Task: estimate the r2SCAN shifted to the HSE06 gap result for trigonal AgZnF6 (space group P-31c, no. 163).
Answer: long-wavelength limit of the optical refractive index n∞ 2.47, ε∞ 6.10, real refractive index (589 nm) 2.77, long-wavelength birefringence 0.233, birefringence Δn at 589 nm 1.299 and direct-transition absorption onset at α = 1 × 10⁴ cm⁻¹ 1.67 eV

Q: What does r2SCAN+rVV10 shifted to the HSE06 gap give for monoclinic BiNiIn2S6 (space group P2_1/m, no. 11)?
A: The long-wavelength limit of the optical refractive index n∞ is 3.08, the ε∞ is 9.48, the real refractive index (589 nm) is 3.14, the long-wavelength birefringence is 0.640, the birefringence Δn at 589 nm is 0.600 and the direct-transition absorption onset at α = 1 × 10⁴ cm⁻¹ is 1.17 eV.

Q: What does r2SCAN+rVV10 shifted to the HSE06 gap give for C14H13N3O (space group P21)?
A: The long-wavelength limit of the optical refractive index n∞ is 1.81, the ε∞ is 3.29, the real refractive index (589 nm) is 1.88, the long-wavelength birefringence is 0.280, the birefringence Δn at 589 nm is 0.330 and the Abbe number is 16.

Task: estimate the r2SCAN+rVV10 shifted to the HSE06 gap result for Sr2LaGaSe5 (space group Cmc21).
Answer: long-wavelength limit of the optical refractive index n∞ 2.47, ε∞ 6.10, real refractive index (589 nm) 2.72, long-wavelength birefringence 0.075, birefringence Δn at 589 nm 0.182 and direct-transition absorption onset at α = 1 × 10⁴ cm⁻¹ 2.08 eV

Task: estimate the r2SCAN shifted to the HSE06 gap result for tetragonal BaCaGe (space group P4/nmm, no. 129).
Answer: long-wavelength limit of the optical refractive index n∞ 3.76, ε∞ 14.1, real refractive index (589 nm) 4.62, long-wavelength birefringence 0.027, birefringence Δn at 589 nm 1.084 and direct-transition absorption onset at α = 1 × 10⁴ cm⁻¹ 0.47 eV

Task: estimate the r2SCAN shifted to the HSE06 gap result for monoclinic Na2Cd2IrO6 (space group C2/m, no. 12).
Answer: long-wavelength limit of the optical refractive index n∞ 2.62, ε∞ 6.86, real refractive index (589 nm) 3.46, long-wavelength birefringence 0.791, birefringence Δn at 589 nm 1.524 and direct-transition absorption onset at α = 1 × 10⁴ cm⁻¹ 1.62 eV

Q: What does r2SCAN+rVV10 shifted to the HSE06 gap give for C8H4ClN2OTl (space group P21/c)?
A: The long-wavelength limit of the optical refractive index n∞ is 1.95, the ε∞ is 3.79, the real refractive index (589 nm) is 2.03, the long-wavelength birefringence is 0.307, the birefringence Δn at 589 nm is 0.343 and the Abbe number is 15.

Task: estimate the r2SCAN+U shifted to the HSE06 gap result for rhombohedral MgVO2 (space group R-3m, no. 166).
Answer: long-wavelength limit of the optical refractive index n∞ 2.00, ε∞ 4.01, real refractive index (589 nm) 2.05, long-wavelength birefringence 0.119, birefringence Δn at 589 nm 0.147 and Abbe number 26

Task: estimate the r2SCAN+rVV10 shifted to the HSE06 gap result for monoclinic CsKNbSe2S (space group C2/m, no. 12).
Answer: long-wavelength limit of the optical refractive index n∞ 2.17, ε∞ 4.70, real refractive index (589 nm) 2.32, long-wavelength birefringence 0.258, birefringence Δn at 589 nm 0.262 and direct-transition absorption onset at α = 1 × 10⁴ cm⁻¹ 2.02 eV

Task: estimate the r2SCAN shifted to the HSE06 gap result for trigonal Ba3SnGe2O8 (space group P-3m1, no. 164).
Answer: long-wavelength limit of the optical refractive index n∞ 2.00, ε∞ 4.00, real refractive index (589 nm) 2.07, long-wavelength birefringence 0.065, birefringence Δn at 589 nm 0.054 and Abbe number 18

Q: What does r2SCAN+rVV10 shifted to the HSE06 gap give for orthorhombic KLaUS4 (space group Imma, no. 74)?
A: The long-wavelength limit of the optical refractive index n∞ is 2.07, the ε∞ is 4.28, the real refractive index (589 nm) is 2.16, the long-wavelength birefringence is 0.095, the birefringence Δn at 589 nm is 0.156 and the direct-transition absorption onset at α = 1 × 10⁴ cm⁻¹ is 2.77 eV.

Q: What does r2SCAN+rVV10 shifted to the HSE06 gap give for triclinic C15H11NOS2 (space group P-1, no. 2)?
A: The long-wavelength limit of the optical refractive index n∞ is 1.93, the ε∞ is 3.74, the real refractive index (589 nm) is 2.04, the long-wavelength birefringence is 0.553, the birefringence Δn at 589 nm is 0.696 and the Abbe number is 9.7.

Task: estimate the r2SCAN+rVV10 shifted to the HSE06 gap result for monoclinic K3LiPu2S6 (space group C2/m, no. 12).
Answer: long-wavelength limit of the optical refractive index n∞ 2.32, ε∞ 5.39, real refractive index (589 nm) 2.77, long-wavelength birefringence 0.318, birefringence Δn at 589 nm 0.856 and direct-transition absorption onset at α = 1 × 10⁴ cm⁻¹ 1.84 eV

Q: What does r2SCAN shifted to the HSE06 gap give for cubic Rb2Pb2O3 (space group I2_13, no. 199)?
A: The long-wavelength limit of the optical refractive index n∞ is 2.10, the ε∞ is 4.43, the real refractive index (589 nm) is 2.27, the direct-transition absorption onset at α = 1 × 10⁴ cm⁻¹ is 2.59 eV, the calculated onset energy in excess of the band gap Eg is 0.04 eV and the direct-transition absorption onset at α = 10 × 10⁴ cm⁻¹ is 3.16 eV.

Task: estimate the r2SCAN shifted to the HSE06 gap result for monoclinic InGeO3 (space group C2/c, no. 15).
Answer: long-wavelength limit of the optical refractive index n∞ 2.05, ε∞ 4.20, real refractive index (589 nm) 2.15, long-wavelength birefringence 0.033, birefringence Δn at 589 nm 0.049 and Abbe number 11

Q: What does r2SCAN shifted to the HSE06 gap give for SrSiTeO6 (space group P-31c)?
A: The long-wavelength limit of the optical refractive index n∞ is 1.76, the ε∞ is 3.10, the real refractive index (589 nm) is 1.78, the long-wavelength birefringence is 0.058, the birefringence Δn at 589 nm is 0.063 and the Abbe number is 54.

Task: estimate the r2SCAN+U shifted to the HSE06 gap result for jarosite-type KFe3(SeO4)2(OH)6.
Answer: long-wavelength limit of the optical refractive index n∞ 1.81, ε∞ 3.28, real refractive index (589 nm) 1.86, long-wavelength birefringence 0.052, birefringence Δn at 589 nm 0.067 and Abbe number 23

Q: What does r2SCAN shifted to the HSE06 gap give for trigonal K2Sn(AsO4)2 (space group P-3, no. 147)?
A: The long-wavelength limit of the optical refractive index n∞ is 1.64, the ε∞ is 2.68, the real refractive index (589 nm) is 1.66, the long-wavelength birefringence is 0.003, the birefringence Δn at 589 nm is 0.004 and the Abbe number is 48.

Task: estimate the r2SCAN+rVV10 shifted to the HSE06 gap result for rhombohedral K3Ce3HfS8 (space group R-3m, no. 166).
Answer: long-wavelength limit of the optical refractive index n∞ 2.04, ε∞ 4.14, real refractive index (589 nm) 2.10, long-wavelength birefringence 0.146, birefringence Δn at 589 nm 0.175 and direct-transition absorption onset at α = 1 × 10⁴ cm⁻¹ 2.82 eV

Q: What does r2SCAN+rVV10 shifted to the HSE06 gap give for orthorhombic Y4N2Te3 (space group Pnna, no. 52)?
A: The long-wavelength limit of the optical refractive index n∞ is 2.72, the ε∞ is 7.38, the real refractive index (589 nm) is 3.00, the long-wavelength birefringence is 0.152, the birefringence Δn at 589 nm is 0.244 and the direct-transition absorption onset at α = 1 × 10⁴ cm⁻¹ is 2.58 eV.

Q: What does r2SCAN shifted to the HSE06 gap give for tetragonal Li2PdF6 (space group P4_2/mnm, no. 136)?
A: The long-wavelength limit of the optical refractive index n∞ is 1.71, the ε∞ is 2.93, the real refractive index (589 nm) is 1.75, the long-wavelength birefringence is 0.078, the birefringence Δn at 589 nm is 0.087 and the Abbe number is 27.

Q: What does r2SCAN shifted to the HSE06 gap give for orthorhombic CeRhSi (space group Pnma, no. 62)?
A: The long-wavelength limit of the optical refractive index n∞ is 7.85, the ε∞ is 61.7, the real refractive index (589 nm) is 3.61, the long-wavelength birefringence is 0.824, the birefringence Δn at 589 nm is 1.069 and the direct-transition absorption onset at α = 1 × 10⁴ cm⁻¹ is 0.36 eV.

Q: What does r2SCAN+U shifted to the HSE06 gap give for orthorhombic BaTi6O11 (space group Cmc2_1, no. 36)?
A: The long-wavelength limit of the optical refractive index n∞ is 2.63, the ε∞ is 6.90, the real refractive index (589 nm) is 2.62, the long-wavelength birefringence is 0.203, the birefringence Δn at 589 nm is 0.582 and the direct-transition absorption onset at α = 1 × 10⁴ cm⁻¹ is 1.31 eV.

Task: estimate the r2SCAN+rVV10 shifted to the HSE06 gap result for rhombohedral Na2BaSrBr6 (space group R3, no. 146).
Answer: long-wavelength limit of the optical refractive index n∞ 1.71, ε∞ 2.94, real refractive index (589 nm) 1.74, long-wavelength birefringence 0.014, birefringence Δn at 589 nm 0.015 and Abbe number 35